DFT results

* alpha-Al2O3 in R-3c, Mg on Al's site next to Zn on Al's site, charge -1, spin 1/2, about C1 symmetry, nucleus: O with 3 Al at 1.82 to 1.92 Å and 1 Zn at 1.95 Å, 2.66 Å from the atom with the most spin: r²SCAN on HSE06 geometries (remark: HSE06, which gave the structure, may spread the hole too far; in a test radical the isotropic part was over 25% off the all-electron value) isotropic ¹⁷O HFCC -6.50 MHz, uniaxial hyperfine constant b of the oxygen-17 nucleus (A∥ = a + 2b) -6.82 MHz
* m-HfO₂, La–Si complex (La(Hf)–Si(Hf)), charge 0, spin 1/2, about C1 symmetry, nucleus: O with 1 O at 2.10 Å and 3 Hf at 2.11 to 2.17 Å, with the most spin: r²SCAN on HSE06 geometries (remark: a lower, rearranged state exists; in a test radical the isotropic part was over 25% off the all-electron value) isotropic ¹⁷O HFCC -99.7 MHz, uniaxial hyperfine constant b of the oxygen-17 nucleus (A∥ = a + 2b) -84.1 MHz